First-principles data

r²SCAN with HSE06's shift gives amorphous Al60Y20Zr15Si5 oxide (remark: a learned potential made the glass) a calculated Tauc optical gap of 5.72 eV and a refractive index n at λ = 633 nm of 1.818.

r²SCAN predicts that amorphous Si–Al–Zr–O–N (20.9 at.% Si, 9.3 at.% Al, 7.1 at.% Zr, 47.6 at.% O and 15 at.% N) (remark: a learned potential made the glass) has a static dielectric constant of 9.44.

r²SCAN+rVV10 predicts that amorphous In–Sn–Hf–Al–O (20 at.% In, 8.9 at.% Sn, 6.3 at.% Hf, 1.8 at.% Al and 63 at.% O) (remark: a learned potential made the glass) has a mass density of 7.110 g/cm3, a Young modulus of 120 GPa, a ⟨CN_cation⟩ of 5.75, an average bond distance of 2.113 Å and a formation energy per atom (E_form) of -2.20 eV per atom.

r²SCAN+rVV10 gives amorphous Ge42As22S27Te9 (remark: a learned potential made the glass) a mass density of 4.343 g/cm3, a Young modulus of 34.9 GPa, a mean coordination of 3.05, an average bond distance of 2.434 Å and a formation energy per atom (E_form) of -0.0484 eV per atom.

r²SCAN with HSE06's shift predicts that amorphous Hf55Ti20Si17Zr8 oxide (remark: a learned potential made the glass) has a calculated Tauc optical gap of 4.31 eV and a refractive index n at λ = 633 nm of 2.068.

r²SCAN with HSE06's shift predicts that amorphous Y–Zr–Si–Hf–O (24.7 at.% Y, 6.7 at.% Zr, 3.4 at.% Si, 2.6 at.% Hf and 62.5 at.% O) (remark: a learned potential made the glass) has a calculated Tauc optical gap of 5.40 eV and a refractive index n at λ = 633 nm of 1.984.

r²SCAN+rVV10 predicts that amorphous SiAsSe (atomic ratio Si:As:Se = 31:24:45) (remark: a learned potential made the glass) has a mass density of 3.581 g/cm3, a Young modulus of 20.9 GPa, a mean coordination of 2.86, an average bond distance of 2.351 Å and a formation energy per atom (E_form) of -0.211 eV per atom.

r²SCAN gives amorphous As38Se62 (remark: a learned potential made the glass) a static dielectric constant of 11.3.

r²SCAN+rVV10 predicts that amorphous Hf–Ta–Si–O (17.5 at.% Hf, 8.6 at.% Ta, 5.7 at.% Si and 68.1 at.% O) (remark: a learned potential made the glass) has a mass density of 7.529 g/cm3, a Young modulus of 108 GPa, a ⟨CN_cation⟩ of 5.60, an average bond distance of 1.998 Å and a formation energy per atom (E_form) of -3.36 eV per atom.

r²SCAN gives amorphous Si–La–Zn–O (20.7 at.% Si, 13.4 at.% La, 2.2 at.% Zn and 63.7 at.% O) (remark: a learned potential made the glass) a static dielectric constant of 11.1.

r²SCAN predicts that amorphous Ba–Zr–Te–O (12.8 at.% Ba, 3 at.% Zr, 21.8 at.% Te and 62.4 at.% O) (remark: a learned potential made the glass) has a static dielectric constant of 15.0.

r²SCAN predicts that amorphous Mg–Al–Hf–O (14.6 at.% Mg, 14.2 at.% Al, 11.8 at.% Hf and 59.4 at.% O) (remark: a learned potential made the glass) has a static dielectric constant of 12.6.

r²SCAN+rVV10 gives amorphous Zr88Y12 oxynitride with 23% N (remark: a learned potential made the glass) a mass density of 5.483 g/cm3, a Young modulus of 138 GPa, a ⟨CN_cation⟩ of 6.16, an average bond distance of 2.163 Å and a formation energy per atom (E_form) of -3.19 eV per atom.

r²SCAN with HSE06's shift gives amorphous In49Ga34Sn17 oxide (remark: a learned potential made the glass) a refractive index n at λ = 633 nm of 2.049.

r²SCAN+rVV10 gives amorphous Al–Li–Ti–O (28.3 at.% Al, 8.5 at.% Li, 5.5 at.% Ti and 57.7 at.% O) (remark: a learned potential made the glass) a mass density of 3.077 g/cm3, a Young modulus of 136 GPa, a ⟨CN_cation⟩ of 4.58, an average bond distance of 1.863 Å and a formation energy per atom (E_form) of -3.12 eV per atom.

HSE gives amorphous GeAsTe (atomic ratio Ge:As:Te = 12:22:66) (remark: a learned potential made the glass) a calculated electronic gap not counting tail states of 1.32 eV.